[DFT (PBEsol)] rhombohedral gallium aluminum oxide (GaAlO3) (space group R3, No. 146), neutral vacancy on the Ga sublattice (6-fold site), 40-atom simulation cell, with respect to the elemental phases: formation enthalpy = 9.65 eV